Compound  Space group  System  Method  Remark  Result
V$_{2}$TaNbC$_{4}$  No. 12  -  DFT-PBEsol  -  average nearest-neighbor distance at the 6-coordinate Nb site 2.194 Å
CdZnS$_{2}$  No. 186  (10$\bar{1}$0) in-plane biaxial strain of -1%  DFT (LDA)  -  conduction-band effective mass 0.15 m₀
PbSnSTe  R3m  -1% biaxial strain in the (0001) plane  DFT-PBEsol  -  length of lattice vector a 4.269 Å; unit-cell parameter c 21.26 Å; density 7.208 g/cm^3; avg. NN distance r$_{NN}$ 2.966 Å; shortest Sn–neighbor distance in the first coordination shell 2.890 Å; longest Sn–X distance (X = first-shell neighbor) 3.114 Å
BaCu2PAs  P4mm  -  PET-OMAD-S (machine-learned potential)  without LO-TO splitting  maximum zone-center phonon frequency (no LO-TO splitting) 292 cm^-1
Co$_{4}$GeSi$_{3}$  No. 146  -  PET-OMAD-S (machine-learned potential)  -  volume per atom 10.9 Å3/atom
Lu$_{2}$YAlO$_{6}$  No. 87  lattice fixed to that of Lu$_{2}$ScAlO$_{6}$  DFT-PBE  doubtful  direction-averaged hole mass m$_{h}$ (harmonic mean) 1.775 m₀
CSi$_{2}$  No. 12  -  DFT (LDA)  -  electronic density of states near the Fermi level (within about 0.2 eV) 0.187 states/eV per atom
BeFeCo$_{2}$  No. 123  -  PET-OMat-S (machine-learned potential)  -  VRH shear modulus G 97.09 GPa; modulus of elasticity (Hill average) 244.4 GPa; c$_{11}$ 317.2 GPa; c$_{12}$ 60.59 GPa; c$_{13}$ 130.9 GPa; c$_{33}$ 241.3 GPa
Ti$_{6}$CN$_{5}$  No. 12  -  DFT-PBEsol  -  volume per atom 9.4 Å3/atom
In$_{6}$P$_{3}$As$_{2}$Sb  No. 1  -  MACE-MPA-0+D3(BJ) (machine-learned potential)  -  lowest optical phonon frequency at Γ (imaginary shown as negative) 38.70 cm^-1
LiInPtSn  No. 216  -  DFT-PBEsol  -  lowest optical phonon frequency at Γ (imaginary shown as negative) 93.44 cm^-1
SnPbSeTe  Pmn21  at 3 GPa  DFT-PBE  doubtful: the gap is so narrow that the bands may be inverted  direction-averaged hole mass m$_{h}$ (harmonic mean) 0.205 m₀